{"formula": "Ba2BiSn8", "sg": "P-1, triclinic", "xc": "r2SCAN", "magnitude of e²qQ/h at the Bi site [MHz]": 700, "highest Bi NQR frequency [MHz]": 116}
{"formula": "MoTa3Zr2", "sg": "R-3m, rhombohedral", "xc": "r2SCAN", "magnitude of e²qQ/h at the Ta site [MHz]": 828, "highest Ta NQR frequency [MHz]": 177, "principal EFG component V_zz at the Mo site [×10²¹ V/m²]": 10.2, "electric field gradient asymmetry η at the molybdenum nucleus": 0.00, "magnitude of e²qQ/h at the Mo site [MHz]": 5.41, "highest Mo NQR frequency [MHz]": 1.62}
{"formula": "CoLa2O12Sr2W2", "sg": "R-3m, rhombohedral", "xc": "r2SCAN+U", "magnitude of e²qQ/h at the La site [MHz]": 41.1, "highest La NQR frequency [MHz]": 8.80, "principal EFG component V_zz at the Co site [×10²¹ V/m²]": 10.7, "electric field gradient asymmetry η at the cobalt nucleus": 0.00, "magnitude of e²qQ/h at the Co site [MHz]": 109, "highest Co NQR frequency [MHz]": 23.3}
{"formula": "K2Zr2O5", "sg": "Pnna", "xc": "r2SCAN", "magnitude of e²qQ/h at the Zr site [MHz]": 19.6, "highest Zr NQR frequency [MHz]": 5.71}
{"formula": "Sr2CuAu6Si", "sg": "R-3m", "xc": "r2SCAN", "magnitude of e²qQ/h at the Cu site [MHz]": 18.6, "highest Cu NQR frequency [MHz]": 9.32, "principal EFG component V_zz at the Si site [×10²¹ V/m²]": 2.35, "electric field gradient asymmetry η at the silicon nucleus": 0.02}
{"formula": "LaEuPd4Si4", "sg": "P4/mmm", "xc": "r2SCAN", "magnitude of e²qQ/h at the Eu site [MHz]": 39.5, "highest Eu NQR frequency [MHz]": 11.9, "principal EFG component V_zz at the Pd site [×10²¹ V/m²]": 1.29, "electric field gradient asymmetry η at the palladium nucleus": 0.46, "magnitude of e²qQ/h at the Pd site [MHz]": 20.6, "highest Pd NQR frequency [MHz]": 5.96}
{"formula": "C14H12Br2O6Zn", "sg": "C2/c, monoclinic", "xc": "r2SCAN+rVV10", "magnitude of e²qQ/h at the Br site [MHz]": 547, "highest Br NQR frequency [MHz]": 274}
{"formula": "CuSe4TiZr", "sg": "Imma, orthorhombic", "xc": "r2SCAN", "magnitude of e²qQ/h at the Zr site [MHz]": 8.36, "highest Zr NQR frequency [MHz]": 2.46, "principal EFG component V_zz at the Ti site [×10²¹ V/m²]": 1.81, "electric field gradient asymmetry η at the titanium nucleus": 0.72, "magnitude of e²qQ/h at the Ti site [MHz]": 10.8, "highest Ti NQR frequency [MHz]": 2.19}